Simulation summary

pristine Si(100) with tilted dimers in a p(2×2) arrangement, reaction SnCl4 → SnCl3* + Cl*, A = 1.18 nm² per cell by r2SCAN+rVV10 → r(Sn–Si) for the bond formed, product structure 2.72 Å, r(Cl–Si) for the bond formed, product structure 2.08 Å